Calculated properties

Formula	Space group	System	Theory	Remark	Result
triclinic copper vanadium oxide CuV₃O₈	No. 2	-	r2SCAN+rVV10	-	site magnetic moment (max.) 0.70 Bohr magnetons; saturation magnetic polarisation J_s 0.00 T; ferromagnetic stabilization energy relative to the lowest competing magnetic order -27 meV per magnetic atom
hexagonal Zr₃Ti₃BBi₂	No. 189	-	r2SCAN	-	crystal density 8.03 g/cc; ΔE vs. competing phases -3 meV atom⁻¹; atomization energy per atom 5.14 eV per atom; DOS at E_F 0.24 per eV per atom
monoclinic palladium hafnium fluoride PdHfF₈	No. 15	-	r2SCAN+rVV10	-	modulus of elasticity in shear 16 GPa; E 44 GPa
orthorhombic Zr₃Si₃TeSe₂	No. 35	-	r2SCAN+rVV10	-	cell volume per atom 20.0 Å3/atom
cubic potassium dysprosium rhenium oxide K₂DyReO₆	No. 225	-	PBE0	4f moments left out	magnetic moment per atom 0.00 μB per atom
Li₂WO₄-I	-	(213̄1) face	r2SCAN	-	E_vac − E_VBM 7.28 eV
Cs2ThSb2	Ibam	-	r2SCAN+rVV10	-	magnetic moment per atom 0.00 μB per atom
rhombohedral SnGe₂Si	No. 146	-	HSE06	-	cell volume per atom 24.0 Å3/atom
monoclinic potassium gold bromide K₃Au₃Br₈	No. 15	-	r2SCAN+rVV10	-	enthalpy of formation -0.97 eV per atom
cubic Sm₂Ge₂O₇	No. 227	-	HSE06	4f levels left out	theoretical direct gap E_g^dir 4.91 eV; theoretical E_g^SOC 4.73 eV
tetragonal CuInSi₂As₄	No. 82	neutral point defect V_{Cu}	r2SCAN+rVV10	-	vacancy-induced change in total magnetic moment 0.00 Bohr magnetons
rhombohedral Sr₃Po₂Br₂	No. 166	point defect Rb_{Sr}	the study of a defect (r2SCAN+rVV10, against HSE06's band edges, with one trapped carrier's self-interaction removed)	-	formation energy of the defect with the Fermi level at mid-gap, under growth conditions that favour it 0.39 eV